an O vacancy with added N near the interface of amorphous HfO2 on amorphous SiO2, 1.2 Å into the amorphous HfO2 from interface 1 / HISS (remark: one site in one model; a metastable level in HSE06; includes a wider rearrangement of the stack; the same calculation in HSE06 missed its lab check) / (+2/+1) charge transition level above the a-HfO$_2$ VBM: 3.09 eV / (+1/0) charge transition level above the a-HfO$_2$ VBM: 2.39 eV